{"formula": "Ni3Au2", "sg": "R-3m", "case": "(10-11) surface, 7.0 Å film", "xc": "PBEsol", "average nearest-neighbour interatomic distance [Å]": 2.463, "slab thickness between the outermost nuclei [Å]": 6.414, "shortest interatomic distance [Å]": 2.315}
{"formula": "MnFe2", "sg": "Cmmm, no. 65", "case": "(010)-oriented surface, 8.0 Å film", "xc": "PBE", "remark": "doubtful", "maximum local spin moment [Bohr magnetons]": 2.727}
{"formula": "GaAl3O6", "sg": "R3, no. 146", "case": "Zr at the Al position (Zr_Al) (site 3 of 3), 1 in 12", "xc": "PBEsol", "total spin moment per cell [Bohr magnetons]": 0.926, "maximum local spin moment [Bohr magnetons]": 0.474}
{"formula": "cubic V3Si", "case": "Nb at the vanadium position (Nb_V), 1 in 24", "xc": "r2SCAN+rVV10", "electronic density of states near the Fermi level (within about 0.4 eV) [states/eV per atom]": 1.136}